First-principles data

homogeneous gas-phase protolytic reaction between TiClI3 and HCl producing TiCl2I2 and HI | transition-state theory with Eckart tunneling on CCSD(T)//ωB97X-D3(BJ) (remark: the same calculation in ωB97M-V missed its lab check on rates; its basis overbinds saddles with such heavy atoms, so the barrier is probably too low) | decadic logarithm of the reaction rate constant in cm³ per molecule per second at 100 °C in the high-pressure limit: -21.6 | decadic logarithm of the reaction rate constant in cm³ per molecule per second at 200 °C in the high-pressure limit: -19.6 | decadic logarithm of the reaction rate constant in cm³ per molecule per second at 300 °C in the high-pressure limit: -18.3 | decadic logarithm of the reaction rate constant in cm³ per molecule per second at 400 °C in the high-pressure limit: -17.4
the gas-phase abstraction Sb(N(CH3)2)3 + H → Sb(CH3NCH2)(N(CH3)2)2 + H2 | transition-state theory with Eckart tunneling on ωB97M-V//ωB97X-D3(BJ) | decadic logarithm of the reaction rate constant in cm³ per molecule per second at 100 °C in the high-pressure limit: -12.0 | decadic logarithm of the reaction rate constant in cm³ per molecule per second at 200 °C in the high-pressure limit: -11.7 | decadic logarithm of the reaction rate constant in cm³ per molecule per second at 300 °C in the high-pressure limit: -11.5 | decadic logarithm of the reaction rate constant in cm³ per molecule per second at 400 °C in the high-pressure limit: -11.3
gas-phase reaction Ru(C2H5)Cp(CO)2 + Si(NH2)(OSiH3)3 → Ru(NHSi(OSiH3)3)Cp(CO)2 + C2H6, second reactant: a molecular model of an amino group on oxide; surface modeled: silicon oxynitride | transition-state theory with Eckart tunneling on r²SCAN-D4//ωB97X-D3(BJ) (remark: not checked against measurements) | decadic logarithm of the reaction rate constant in cm³ per molecule per second at 100 °C in the high-pressure limit: -45.4 | decadic logarithm of the reaction rate constant in cm³ per molecule per second at 200 °C in the high-pressure limit: -39.5 | decadic logarithm of the reaction rate constant in cm³ per molecule per second at 300 °C in the high-pressure limit: -35.6 | decadic logarithm of the reaction rate constant in cm³ per molecule per second at 400 °C in the high-pressure limit: -32.9
homogeneous gas-phase protolytic reaction between GeCl4 and CH3CH(CH3)OH producing GeCl3OCH(CH3)2 and HCl | transition-state theory with Eckart tunneling on PBE0-D3(BJ)//ωB97X-D3(BJ) (remark: the same calculation in ωB97M-V missed its lab check on rates) | decadic logarithm of the reaction rate constant in cm³ per molecule per second at 100 °C in the high-pressure limit: -23.0 | decadic logarithm of the reaction rate constant in cm³ per molecule per second at 200 °C in the high-pressure limit: -21.3 | decadic logarithm of the reaction rate constant in cm³ per molecule per second at 300 °C in the high-pressure limit: -20.2 | decadic logarithm of the reaction rate constant in cm³ per molecule per second at 400 °C in the high-pressure limit: -19.5